{"compound": "monoclinic ordered Ta0.25Nb0.75Se2", "space_group": "No. 10", "system": "+1.5% biaxial strain in (100), no Poisson relaxation", "method": "r2SCAN", "mean distance to the nearest neighbour [Å]": 2.570, "shortest distance from Nb to its first shell of neighbours [Å]": 2.569, "longest distance from Nb to its first shell of neighbours [Å]": 2.710}
{"compound": "trigonal ordered HgS0.5Se0.5", "space_group": "No. 156", "system": "ε = +2% along [0001], all other strain components zero", "method": "PET-OMat-S (machine-learned potential)", "energy relative to the unstrained cell [meV/atom]": 2.713, "uniaxial stress, positive in tension [GPa]": 1.469}
{"compound": "rhombohedral ZrTa3AlC5", "space_group": "No. 160", "method": "MACE-MPA-0 (machine-learned potential)", "volume [Å³ per atom]": 11.3}
{"compound": "trigonal TaWGe", "space_group": "No. 156", "method": "PET-OMAD-S (machine-learned potential)", "shear modulus (Hill average) [GPa]": 59.41, "Young's modulus (Hill average) [GPa]": 159.1, "elastic constant C11 [GPa]": 236.0, "elastic constant C12 [GPa]": 101.6, "elastic constant C13 [GPa]": 133.2, "elastic constant C33 [GPa]": 291.0}